Calculated properties

1. vanadyl molybdate (#85): constrained RPA (on PBEsol's bands without spin) repulsion U in the frontier d bands by constrained RPA 1.3 eV, ratio U/W of the frontier d bands by constrained RPA 1.71, ratio of the cost of moving an electron between two ions to its orbitals' spread by hopping 1.59